Q: What does PBE give for Sc3Al2N5 in Immm (+4.5% shear strain between [100] and [001])?
A: The reciprocal of the direction-averaged inverse hole effective mass is 0.418 mₑ.